unsupported (211) nanosheet comprising 5 cationic layers of antipolar Pbca-ZrO$_{2}$, indexed on a 10.1 × 5.3 × 5.1 Å cell, at -1.5% biaxial strain, bare by r²SCAN+rVV10 (remark: this method missed its lab check) → change from the bulk in the spacing between cation layers 1 and 2 (counted from the surface, mean of both faces) 0.5 %, change from the bulk in the spacing between cation layers 2 and 3 (counted from the surface, mean of both faces) 0.2 %
hcp Ca, r2SCAN structure by LAK → mean Fermi velocity 5.37 ×10⁵ m/s
bare Ge(100) slab with p(2×2) dimer buckling, O atom (in C5MoO5; bonded to C; one of 5 alike) of reacted Mo(CO)6 (split into C5MoO5 (on Ge) and CO (on Ge)), coverage 0.78 per nm² by PBEsol ΔSCF on r²SCAN+rVV10 geometries (remark: its lab check passed, but had no case like this; other products may be lower; less sure, as electrons probably drifted into a level that the hole pulls down) → core-level O 1s binding energy (from the vacuum level of the adsorbate-free surface, calibrated to one measured line) 537.77 eV
uncovered (110) face of tungsten, C atom (bonded to H and 2 C, and to 2 W of the surface) of intact adsorbed hexafluoroacetylacetone (enol), coverage 0.88 per nm² by r²SCAN ΔSCF on r²SCAN+rVV10 geometries (remark: its lab check passed, but had no case like this) → core-level C 1s binding energy (from the Fermi level, calibrated to one measured line) 284.49 eV
SiMe3(OEt) adsorbed on bare α-MoO3(010), coverage 0.77 per nm², intact by r²SCAN+rVV10 (remark: the gap nearly closes, so it's sensitive to the cell and method; at best metastable, as a reacted form is lower in r2SCAN+rVV10) → shortest nonbonded distance from adsorbate H to surface O 2.63 Å
Pb [Fm-3m, #225], close-packed B-type step (triangular microfacet) on the (111) surface, unreconstructed, one layer high, from the vicinal (332) surface with terraces 16.1 Å wide, for the Pb atom with 7 neighbours within 4.18 Å by DFT-PBEsol → outward displacement from the bulk site (normal to the vicinal surface) -0.21 Å, mean change in its bond lengths from the bulk -3.1 %
non-crystalline In–Ga–Zn oxide with [In]:[Ga]:[Zn] = 3:1:1, In atom (bonded to 6 O; 3.71 Å from the defect) at an O vacancy (charge 0; the missing O was bonded to 2 In and 1 Ga; nearest metals Ga at 1.6 Å, In at 1.9 Å, In at 2.6 Å, In at 3.5 Å and In at 3.7 Å) by DFT-r2SCAN (remark: not checked against measurements; a learned potential made the glass; it may ionize in a larger cell; with the core hole its sign may differ) → initial-state In 1s binding-energy shift (relative to its element's mean in the defect-free film) 0.07 eV, initial-state In 1s binding-energy shift (relative to the same atom without the defect) -0.09 eV
gaseous PCl2 by PBE0-D3(BJ) → dipole moment 0.57 D, HOMO energy -6.64 eV, computed HOMO-LUMO gap 3.46 eV, zero-point energy 7.6 kJ/mol, standard entropy at 298 K 287 J/(mol K), harmonic wavenumber of the strongest infrared band 524 cm-1
methylated amorphous SiO2 (a model of SiOCH), with 2.8 Si-CH3 and 1.4 OH per nm², reaction O-H* + SiH2(NEt2)2 → O-SiH2(NEt2)* + HNEt2 (SiH2(NEt2)2 = bis(diethylamino)silane), 1.45 nm² cell, gas at 10 Pa by transition-state theory on ωB97M-V//r²SCAN+rVV10 (remark: r2SCAN+rVV10 missed its lab check on sticking probabilities; a higher saddle may lie on the way; one patch of a glass that a learned potential made; the slab may have a lower form) → Arrhenius activation energy of the reaction from the adsorbed state (250 °C) 0.46 eV, log10 of the rate constant of the reaction from the adsorbed state in s⁻¹ (250 °C) 7.6, log10 of the reverse rate constant in s⁻¹ (250 °C) 6.8, log10 of the reaction probability per collision (250 °C) -2.6
ZnO (space group P6_3mc) doped with 5.9×10²⁰ cm⁻³ of In replacing 1.39% of the Zn atoms, periodic array of neutral dopants, at the undoped r2SCAN lattice, no spin-orbit coupling by DFT-r2SCAN (remark: not checked against measurements) → dopant scattering potential for electrons (rms matrix element times cell volume, between states 0.40 Å⁻¹ apart and 0.54 eV from the band edge) 140 eV Å³
bare AlN(10-10), C atom (in CH3Ga; bonded to 3 H and Ga) of reacted GaMe3 (split into CH3Ga (on Al and N) and 2 × CH3 (on Al)), coverage 1.08 per nm² by PBEsol ΔSCF on r²SCAN+rVV10 geometries (remark: its lab check passed, but had no case like this; other products may be lower) → core-level C 1s binding energy (from the vacuum level of the adsorbate-free surface, calibrated to one measured line) 289.57 eV
a-InGaZnO$_{4}$ cooled at a rate of 3 × 10¹² K/s, O atom (bonded to 3 In and 1 Zn; 3.68 Å from the defect) at interstitial H (charge -1; as a hydroxyl; nearest metals Ga at 2.3 Å, Zn at 2.5 Å, Zn at 2.6 Å, In at 3.0 Å and Zn at 3.1 Å) by DFT-r2SCAN (remark: not checked against measurements; a learned potential made the glass; it may ionize in a larger cell; metals trap two of the electrons, and in HSE06 such forms are almost never as stable as charge +1; without the cell's charged background, about 0.2 eV higher per unit of positive charge; with the core hole its sign may differ) → initial-state O 1s binding-energy shift (relative to its element's mean in the defect-free film) -0.29 eV, initial-state O 1s binding-energy shift (relative to the same atom without the defect) -0.12 eV
the reaction CHCHC(C)O* → CCHC(C)O* + H* on Ru(10-15) by harmonic transition-state theory on RPBE//rev-vdW-DF2 → log10 of the forward rate constant in s⁻¹ (200 °C) 11.1, log10 of the forward rate constant in s⁻¹ (300 °C) 11.5, log10 of the forward rate constant in s⁻¹ (400 °C) 11.8, log10 of the backward rate constant in s⁻¹ (300 °C, per site at unit coverages) 7.1
CH3C adsorbed on Si-terminated TaSi2(10-12) by rev-vdW-DF2 → shortest bond from adsorbate C to surface Si 1.85 Å, shortest bond from adsorbate C to surface Ta 2.27 Å, C-C bond length within the adsorbate 1.53 Å, C-H bond length within the adsorbate 1.10 Å
Si$_{2}$W [I4/mmm, #139], freestanding 0.68 nm thick membrane with (110) surface orientation, made, 3 atomic layers, 300 K, current along [1-10] by RPBE on rescaled r²SCAN geometries (remark: not checked against measurements) → ballistic conductance per width (Fermi level shifted by -0.2 eV) 8.26 G₀/nm, ballistic conductance per width (Fermi level shifted by -0.1 eV) 8.09 G₀/nm, ballistic conductance per width (Fermi level shifted by +0.1 eV) 5.08 G₀/nm, ballistic conductance per width (Fermi level shifted by +0.2 eV) 3.90 G₀/nm
amorphous silicon oxycarbide with 9% C and no H (modelled as Si42C10O64), one He atom, at one cell's lowest site, centred 3.01 Å from the nearest atom of the undisturbed glass, closest contact He to O 3.01 Å by r²SCAN+rVV10 (remark: not checked against measurements; the glass is a bond-switching model) → solution energy (from the free gas, negative if bound) -0.04 eV, zero-point correction to the solution energy 0.02 eV
CF$_{2}$ on an initially clean (110) surface of RuAl, coverage 1.00 per nm², intact by rev-vdW-DF2 (remark: the same calculation in r2SCAN+rVV10 missed its lab check; at best metastable, as a reacted form is lower in r2SCAN+rVV10) → adsorption energy (negative if bound) -2.89 eV
ZrSiO4 [I41/amd], vacancy of Zr, charge -4, atom: O with 1 Si at 1.59 Å and 1 Zr at 2.06 Å, 2.2 Å from the defect by DFT-r2SCAN → Bader charge of O (ground state) -1.44 e, change in the Bader charge of O (from the perfect crystal) 0.04 e
Al on Sn's site in free-standing monolayer 1T-SnSe2 by r²SCAN+rVV10 (remark: a carrier spreads over the cell; a lower bound, as the guest's own compounds aren't counted; not checked against measurements) → formation energy when neutral (Sn-rich, with Al from fcc Al) -0.18 eV, formation energy when neutral (Se-rich, with Al from fcc Al) -1.30 eV
zinc-blende GaAs [F-43m], As on Ga's site, net spin 1 μB at charge +1 and 0 μB at charge 0 by DFT-r2SCAN (remark: this level is far from its measurements; this method missed its lab check) → transition level above valence band (+1/0) 0.59 eV, transition level below conduction band (+1/0) 0.37 eV
N_O in amorphous In-Ga-Zn-O (In:Ga:Zn = 2:1:3), at an O site originally bonded to Zn at 1.98 Å, Zn at 2.08 Å, In at 2.17 Å, In at 2.22 Å by DFT-r2SCAN (remark: a learned potential made the glass; not checked against measurements, and a related check on crystals missed; a single hole may be bound too weakly; one site in one model) → transition level below conduction band (+1/0) 0.85 eV, transition level below conduction band (0/-1) 0.36 eV, transition level above valence band (+1/0) 0.27 eV, transition level above valence band (0/-1) 0.76 eV
gaseous MnCl(CO)5, name: pentacarbonylchloromanganese by B2GP-PLYP-D3(BJ)//ωB97X-D3(BJ) (remark: not checked against measurements; spin-contaminated) → adiabatic electron affinity 1.41 eV, anion vertical detachment energy 2.22 eV
gaseous CoCl(tmeda), name: chloro(tetramethylethylenediamine)cobalt by r²SCAN-D4//ωB97X-D3(BJ) (remark: not checked against measurements) → vertical ionization energy 5.72 eV, adiabatic ionization energy 5.51 eV
single Cl atom on freestanding graphene with a pore formed by removing one C₆ ring and replacing the 6 edge atoms with N, where it lands by r²SCAN+rVV10 → harmonic wavenumber of the guest with the sheet held still (highest mode) 122 cm-1
InGaZnO4 (R3m) with Nb on 11.1% of the In sites (1.4×10²¹ cm⁻³), crystal with Ga and Zn in separate layers, periodic array of neutral dopants, at the undoped r2SCAN lattice, site symmetry m, no spin-orbit coupling by DFT-r2SCAN (remark: not checked against measurements; another form is close in energy, and other methods may prefer it) → spectral weight kept by the unfolded band (at the Fermi surface) 75 %, share of the band on Nb (at the Fermi surface) 14 %, share of the band on the replaced atom before doping (at the Fermi surface) 3.0 %
amorphous In2O3, In atom (bonded to 5 O at 2.08 to 2.20 Å), defect-free, quenched sample 1 by HSE06 on r²SCAN geometries (remark: such values missed their lab check, which had only other elements; a learned potential made the glass) → quadrupole coupling C_Q of ¹¹⁵In 123 MHz
wurtzite OZn, aluminum substitutional on zinc (AlZn), charge +1, no free-carrier scattering, 1e20 defects/cm³ by r²SCAN + T-matrix and Boltzmann transport (remark: this method missed its lab check on dopants that give free carriers; the defect's scattering is probably a little low; the longest shear waves are probably too slow) → mean phonon-defect scattering rate from the force-constant change alone (0.5 THz) 0.021 ns⁻¹, mean phonon-defect scattering rate from the force-constant change alone (1 THz) 0.26 ns⁻¹
ZB GaN containing 12.5% lithium and 12.5% niobium (cation basis), stress-free, one quasi-random Ga36Li6Nb6N48 cell by HSE06 on r²SCAN+rVV10 geometries (remark: not checked against measurements) → highest filled level relative to the wurtzite phase's (aligned at the anions) -0.39 eV, lowest empty level relative to the wurtzite phase's (aligned at the anions) 0.30 eV
F/IrSi(011), Si-terminated, axes b < a < c, 1.57 nm² cell by rev-vdW-DF2 (remark: not checked against measurements) → mean formation energy per adsorbate (0.6 per nm², against F2(g)) -4.34 eV, mean formation energy per adsorbate (2.5 per nm², against F2(g)) -4.33 eV, mean formation energy per adsorbate (5.1 per nm², against F2(g)) -4.26 eV
bare anatase TiO$_{2}$(101) slab, ordered monolayer of the alcohol C18H38O (R-OH → RO* + H*, R = octadecyl, H* on a surface anion), 3.45 molecules per nm², 2 per cell by optB88-vdW on rev-vdW-DF2 geometries (remark: not checked against measurements; protons moved, so the layer isn't quite the equation's product) → reaction energy per molecule (from the uncoated surface and the gas, negative if favourable) -3.10 eV
the reaction acac* → CH3C(O)CHC(CH2)O* + H* on Rh(211), acac: acetylacetonate by rev-vdW-DF2 (remark: not checked against measurements) → reaction energy (each species adsorbed separately) -0.22 eV
MoI3 adsorbed on Mo(110) by detailed balance with unit sticking on RPBE//rev-vdW-DF2 (remark: the same calculation in rev-vdW-DF2 missed its lab check on binding energies; a bond is so stretched that an adsorbate may be little more than its pieces; some starts fell apart, so it may be short-lived) → log10 of the desorption rate constant in s⁻¹ (200 °C) -33.7, log10 of the desorption rate constant in s⁻¹ (300 °C) -24.6, log10 of the desorption rate constant in s⁻¹ (400 °C) -18.2